ZnMnSiO5 in P-1, Ta substituting for Mn (site 1 of 2), 1 in 4 by r2SCAN+rVV10 (remark: not the ground state; doubtful: it includes the strain energy of another functional's geometry) -> substitution energy -3.83 eV
Sr3Sc4O9 in R3, Y substituting for Sr (site 3 of 3), 1 in 6 by LDA (remark: doubtful: it includes the strain energy of another functional's geometry) -> substitution energy 0.43 eV
Co5Ni3 in No. 65, rhodium substitutional on cobalt (site 1 of 3), 1 in 20 by PBEsol -> substitution energy 0.20 eV
4H-NbSe2 in P-6m2, P substituting for Se (site 1 of 4), 1 in 24 by PET-OMat-S (machine-learned potential) (remark: doubtful: it includes the strain energy of another functional's geometry) -> substitution energy 1.33 eV
monoclinic InNbO4, gallium substitutional on indium, 1 in 4 by r2SCAN+D3(BJ)-ATM -> substitution energy -0.05 eV
Ba4Se2IBr in No. 10, tellurium substitutional on selenium (site 2 of 2), 1 in 8 by r2SCAN+D3(BJ)-ATM -> substitution energy 0.75 eV
WTiC2 in No. 25, tantalum substitutional on titanium, 1 in 8 by OFR2 (remark: doubtful: it includes the strain energy of another functional's geometry) -> substitution energy -0.18 eV
TaVMo6 in No. 123, hafnium substitutional on tantalum, 1 in 4 by optB88-vdW (remark: doubtful: it includes the strain energy of another functional's geometry) -> substitution energy 0.14 eV
Fe3Ni5 in No. 65, zinc substitutional on nickel (site 2 of 3), 1 in 20 by PBEsol -> substitution energy 0.13 eV
RuCu3Al4 in No. 123, indium substitutional on aluminum, 1 in 16 by r²SCAN -> substitution energy 1.27 eV
Ag2CuAsS4 in No. 82, mercury substitutional on silver (site 1 of 2), 1 in 8 by PBEsol -> substitution energy 0.36 eV
MgGa2Se2Te2 in No. 1, copper substitutional on magnesium, 1 in 5 by HSE06 (remark: doubtful: it includes the strain energy of another functional's geometry) -> substitution energy 2.62 eV